Compound & Functional & Remark & Activation enthalpy of an individual reaction step at 298 K [kJ mol⁻¹] \\
\hline
gas-phase reaction SiH3N(C(CH3)(NCH(CH3)2))(CH(CH3)2) → CH3CH(CH3)NC(CH3)NC(CH3)CH3 + SiH4 & CCSD(T)//PBE0-D3(BJ) & the same calculation in ωB97M-V missed its lab check on main-group barriers & 233.9 \\